First-principles data

## h-BN, vacancy-carbon pair (V_B–C_B)
r²SCAN results
remark: v_B can rearrange into a lower defect
pairing energy (energy cost of separating the pair) for (C_B-V_B)⁰ formed from C_B⁺ + V_B⁻: 1.60 eV
pairing energy (energy cost of separating the pair) for (C_B-V_B)⁻ formed from C_B⁰ + V_B⁻: 2.56 eV
pairing energy (energy cost of separating the pair) for (C_B-V_B)²⁻ formed from C_B⁰ + V_B²⁻: 2.33 eV

## antifluorite Mg₂C, (110)-oriented surface, terminated by a half-occupied layer of Mg₂C over Mg₂C, from the bulk band edges
r²SCAN results
E_vac − E_CBM: 2.77 eV

## zincblende GaAs (F-43m), native gallium interstitial (Gaᵢ), growth conditions most conducive to defect formation
r²SCAN with HSE06 band edges results
E_form (E_F at midgap): 2.68 eV

## α-Al2O3 (R-3c), Ge on Al's site next to Zr on Al's site
r²SCAN results
remark: some electrons of Ge_Al–Zr_Al(-3) may be the host's own
pairing energy (energy cost of separating the pair) for (Ge_Al-Zr_Al)³⁻ formed from Ge_Al²⁻ + Zr_Al⁻: 1.26 eV

## ScZr₂N₃ (P-3m1), (0001)-oriented surface, terminated by Sc over N and, on the other side, terminated by N over Zr, N and Zr
r²SCAN results
γ_avg: 3.03 J/m^2
mean direction-averaged surface stress (tensile positive): -4.1 N/m

## BiOS (I4/mmm), (103)-oriented surface, terminated by O over S
r²SCAN+rVV10 results
change in distance of the outermost O atoms from the slab midplane on relaxation: -0.17 Å

## ZnBe₂S₃ (Fdd2), substitutional lithium on the zinc site (Li_Zn)
r²SCAN with HSE06 band edges results
remark: further charges may be stable
number of unpaired electrons (q = 0): 1
number of unpaired electrons (q = -1): 0.00

## FeOCl-type TiNBr, self-trapped hole (STH)
r²SCAN+rVV10 results
remark: no self-trapped carrier was found
trapping energy: 0.00 eV

## SrAg₂MnV₂O₈ (C2/c), (10-2)-oriented surface, terminated by O over O, O and V
r²SCAN+U results
half the trace of the surface stress tensor (tensile positive): 0.5 N/m

## La₃AlTiS₇ (P6₃), (10-11)-oriented surface, terminated by a half-occupied layer of S over S and, on the other side, terminated by a half-occupied layer of S over La
r²SCAN results
γ_avg: 0.83 J/m^2
mean direction-averaged surface stress (tensile positive): 0.4 N/m

## Tb₂Ti₂O₅S₂ (I4/mmm)
r²SCAN with HSE06 band edges results
p-type Fermi-level pinning energy relative to the valence band maximum: 0.37 eV
depth of the n-type pinning level below E_C: -0.81 eV

## chalcopyrite-type BeSiP₂, antisite silicon on the phosphorus sublattice (Si_P)
HSE results
transition level ε(0/−) measured from the VBM: 0.79 eV
transition level ε(0/−) measured down from the CBM: 1.08 eV